compound  case  functional  remark  log10 of the rate constant of the reaction from the adsorbed state in s⁻¹ (250 °C)
SiOCH model surface of methylated a-SiO₂ (2.8 Si-CH₃/nm², 1.4 OH/nm²)  reaction [C2H3O2]* + Ru(tmm)(CO)3 → [C2H3O2]Ru(tmm)(CO)2* + CO (Ru(tmm)(CO)3 = tricarbonyl(trimethylenemethane)ruthenium) at a full inhibitor layer of acetic acid (bound by AcOH + OH* → C2H3O2* + H2O; 0.7 per nm²), surface cell area 1.45 nm², p = 10 Pa  transition-state theory on optB88-vdW//r2SCAN+rVV10  not checked against measurements; an unconfirmed saddle; one patch of a glass that a learned potential made; the slab may have a lower form; with estimated vibrations  -5.8
amorphous Si3N4 with 4.3 NH2 and 4.3 NH per nm²  reaction Ru(dmbd)(CO)3 → RuC9H10O3(NH2)* (in which the surface's Si-N bond parts, with what it took from the surface in brackets; Ru(dmbd)(CO)3 = tricarbonyl(2,3-dimethylbutadiene)ruthenium), 1.16 nm² cell, gas at 10 Pa  transition-state theory on ωB97M-V//r2SCAN+rVV10  r2SCAN+rVV10 missed its lab check on sticking probabilities; its edge-sharing tetrahedra may be unusually reactive; one patch of a glass that a learned potential made; the slab has a lower form; with estimated vibrations  -7.7